Calculated properties

1. La$_2$NiAl$_7$ (space group No. 109): r2SCAN number of 5d electrons per lanthanum atom in filled states 2.3, occupied La 5d band centre relative to E$_F$ -2.33 eV, number of 4f electrons per lanthanum atom in filled states 0.2, occupied La 4f band centre relative to E$_F$ -1.70 eV, number of 3d electrons per nickel atom in filled states 8.9, occupied Ni 3d band centre relative to E$_F$ -2.18 eV
2. LaNi2BiAs (space group P4/nmm): r2SCAN number of 5d electrons per lanthanum atom in filled states 2.3, occupied La 5d band centre relative to E$_F$ -2.91 eV, number of 4f electrons per lanthanum atom in filled states 0.2, occupied La 4f band centre relative to E$_F$ -1.85 eV, number of 3d electrons per nickel atom in filled states 8.9, occupied Ni 3d band centre relative to E$_F$ -1.87 eV
3. BiMg$_{30}$NiO$_{32}$ (space group No. 47): r2SCAN+U number of 2p electrons per oxygen atom in filled states 5.5, band center ε_2p − E$_{VBM}$ of occupied O states -6.14 eV
4. δ-zinc dicyanoaurate: r2SCAN number of 2p electrons per nitrogen atom in filled states 3.8, band center ε_2p − E$_{VBM}$ of occupied N states -3.94 eV